amorphous In-Ga-Zn oxide (In:Ga:Zn = 1:3:6), Ga atom (bonded to 4 O; 3.67 Å from the defect) at an O vacancy with one H 2.9 Å away (charge -1; as H on metal; the missing O was bonded to 1 Ga and 3 Zn; the metals nearest to the vacant site are Zn at 1.7 Å, Ga at 1.7 Å, Zn at 1.7 Å, Zn at 2.6 Å and Zn at 2.9 Å) by r²SCAN (remark: such values missed their lab check; a learned potential made the glass; metals trap two of the electrons, and in HSE06 such forms are almost never as stable as charge +1) -> nuclear quadrupole coupling constant C_Q of ⁷¹Ga 23.4 MHz, asymmetry parameter η of the electric field gradient tensor 0.80
fluorinated β-Ga2O3(010) with 11.6×10¹⁴ F/cm², reaction Ga(CF3COO)3* → Ga vacancy + Ga(CF3COO)3(g) at a top Ga atom (originally bonded to 3 F and 2 O), periodic surface cell, 1.37 nm² in area by RPBE//r2SCAN+rVV10 (remark: not checked against measurements; a state may be metastable; the surface is metastable, as it has a lower form) -> desorption energy of the etching product 1.03 eV
orthorhombic TiSi (Pnma, orthorhombic), Be diffusion via vacancies, on the Si site, paired with a V_Si, axes b < c < a by RPBE on r2SCAN geometries (remark: the same calculation in r2SCAN missed its lab check) -> diffusion activation energy at constant vacancy concentration 2.64 eV
α-AlF3(01-12) with one extra AlF3 formula unit, reaction Al* + 3 F* + 2 Htfac(g) → AlF(tfac)2(g) + 2 HF(g) (tfac = trifluoroacetylacetonate) at the added Al atom (originally bonded to 5 F), periodic surface cell, 1.92 nm² in area by RPBE//r2SCAN+rVV10 (remark: r2SCAN+rVV10 missed its lab check on which materials etch) -> energy change of the overall reaction per etched atom 1.36 eV